Simulation summary

## InAlO3, sheet, two monolayers stacked with a 180° twist, oxygen above deeper-lying oxygen
HSE03 results
remark: doubtful: the step to a band edge, which was taken from another method's bands, may not hold here
calculated band-gap energy: 0.0 eV

## trigonal ScInGa2O6 (P-3m1), (1,1) superlattice
MACE-MPA-0 (machine-learned potential) results
bulk elastic modulus: 166 GPa

## Bi2SeTe2, sheet, two layers, parallel, Te over Te
HSEsol results
remark: doubtful
IP: 6.1 eV

## monoclinic PtAg2Au2 (P2/c), (2,2) superlattice
DFT (PBEsol) results
formation energy per atom: 0.0 eV per atom

## orthorhombic NbCoPtAl (Pmmm)
MACE-MPA-0 (machine-learned potential) results
elastic-constant Debye temperature TD: 347.8 K

## chalcopyrite-type ZnGeP2
HSE06 hybrid DFT results
calculated band-gap energy: 1.9 eV
observed: band gap 2.2 eV (chalcopyrite, 298 K)

## trigonal Li2Al2P2IBr (P3m1), (2,2) superlattice
DFT (PBEsol) results
V/N: 25 Å^3/atom

## Ba2CuO2Te (P4/mmm)
DFT (PBE) results
formation energy per atom: -1.7 eV per atom